Simulation summary

[BEEF-vdW] BaSrZr₂O₆ (space group R3m, no. 160): ΔHf = -3.37 eV per atom
[r2SCAN] Ce2O2Cl5 (space group Cmmm): ΔHf = -2.34 eV per atom
[HSE06+D3(BJ)] C₆H₈Tl₂O₄ (space group P1̄, no. 2) (remark: doubtful: it includes the strain energy of another functional's geometry): ΔHf = -0.31 eV per atom
[LDA] Li₃Sn (space group Fm3̄m, no. 225): ΔHf = -0.45 eV per atom
[r2SCAN] Ge₃Si₄C₃ (space group R3m, no. 160): ΔHf = 0.45 eV per atom
[r2SCAN+rVV10] MnInSi (space group Pnma, no. 62): ΔHf = 0.35 eV per atom
[HSE06] Y₂Mn₂Ga₂Ge (space group C2/m, no. 12) (remark: doubtful: it includes the strain energy of another functional's geometry): ΔHf = 0.20 eV per atom
[PET-OMAD-S+D3(BJ) (machine-learned potential)] GaAlSe₂ (space group P6̄m2, no. 187): ΔHf = -0.56 eV per atom
[TM] CdHg₃Pb₂Si₂P₈ (space group C2, no. 5) (remark: doubtful: it includes the strain energy of another functional's geometry): ΔHf = 0.14 eV per atom
[MS1] C₂H₄N₂S₂ (space group P2₁/c, no. 14) (remark: doubtful: it includes the strain energy of another functional's geometry): ΔHf = 0.04 eV per atom
[SG4] ZrPd₅Ga (space group P4/mmm, no. 123): ΔHf = -0.73 eV per atom
[LDA] MnCu₅Sb (space group P4/mmm, no. 123): ΔHf = 0.21 eV per atom
[r2SCAN] Ti₂FePtCo₂Al₂ (space group P4̄m2, no. 115) (remark: doubtful): ΔHf = -0.68 eV per atom
[r2SCAN] scheelite gadolinium tantalate: ΔHf = -3.49 eV per atom
[RPA@r2SCAN] KIrTe₂ (space group P3̄m1, no. 164): ΔHf = -0.63 eV per atom
[RPA@r2SCAN] CaTiH₆ (space group R3̄m, no. 166): ΔHf = -0.01 eV per atom
[revTPSS] Ca₃InNSb₂ (space group Immm, no. 71) (remark: doubtful: it includes the strain energy of another functional's geometry): ΔHf = -0.85 eV per atom
[PBEsol] Mg₂HfZrRh₂Ga₂ (space group Fmm2, no. 42): ΔHf = -0.52 eV per atom
[BEEF-vdW] Hf₂PdSi₂ (space group P4/mbm, no. 127): ΔHf = -0.82 eV per atom
[HSE06] KBaHgSb (space group P4̄3m, no. 215) (remark: doubtful: it includes the strain energy of another functional's geometry): ΔHf = -0.73 eV per atom
[r2SCAN] CaZnGe₂O₆ (space group R3̄, no. 148): ΔHf = -2.09 eV per atom
[r2SCAN] LaCoIn₆ (space group P4/mmm, no. 123): ΔHf = -0.23 eV per atom
[rMS-RPBEl] MnRhAu (space group P4/nmm, no. 129) (remark: doubtful: it includes the strain energy of another functional's geometry): ΔHf = -0.16 eV per atom
[rMS-RPBEl] Ti₂Nb₃MoC₄ (space group P3m1, no. 156): ΔHf = -0.37 eV per atom
[MACE-MPA-0 (machine-learned potential)] Mg₂TiPb (space group P4/mmm, no. 123): ΔHf = 0.01 eV per atom
[OFR2] Ge₇STe₆ (space group R3̄m, no. 166) (remark: doubtful: it includes the strain energy of another functional's geometry): ΔHf = -0.05 eV per atom
[LDA] GePb₅C₅Sn (space group Pmm2, no. 25) (remark: doubtful: it includes the strain energy of another functional's geometry): ΔHf = 1.23 eV per atom
[SevenNet-l3i5 (machine-learned potential)] CoAgRu6 (space group P2/m): ΔHf = 0.26 eV per atom
[r2SCAN] HgAsN (space group P3m1, no. 156): ΔHf = 0.45 eV per atom
[SCAN+rVV10] K2MgZrSe3S (space group C2/m), C2/m order with 44% unlike pairs (remark: doubtful: it includes the strain energy of another functional's geometry): ΔHf = -1.58 eV per atom
[PBEsol] Ga₇P₂As₃Sb₂ (space group Cm, no. 8): ΔHf = -0.25 eV per atom
[r2SCAN] W2Pt4Ni3 (space group C2/m): ΔHf = -0.25 eV per atom